Ti3Ir2Ge3 (P-62m) / r²SCAN / bulk modulus B0 164 GPa
TaV4Fe5 (P4/mmm) / r²SCAN / bulk modulus B0 127 GPa